First-principles data

Formula; Space group; Functional; Shear modulus of elasticity [GPa]; Tensile modulus [GPa]
Cu2ZnGeSe2S2; C2, No. 5; r2SCAN meta-GGA; 33; 87